Calculated properties

Crystal; Symmetry; Theory; Mean interatomic distance between antimony and its 5 nearest neighbouring atoms [Å]; Mean interatomic distance between arsenic and its 5 nearest neighbouring atoms [Å]
Ti4Bi2SbAs5; Pm; r2SCAN meta-GGA; 2.842; 2.761